Simulation summary

Formula	Space group	Case	Method	Remark	Result	measured
HgSbZn	P4/nmm, #129	-	r2SCAN meta-GGA	doubtful	lattice constant c 10.40 Å	-
AuO₂V	R3̄m, #166	NSP calculation	DFT (PBEsol)	-	calculated band gap 0.00 eV	-
cubic O₃SrTi	-	(001) plane strained biaxially by -1%	HSE06 hybrid DFT	-	calculated band gap 3.19 eV	unstrained O3SrTi (cubic perovskite, Pm-3m): band gap = 3.2 eV
C₆HfTa₅	P3̄m1, #164	-	DFT (PBE)	-	volume 11.4 Å³/atom	-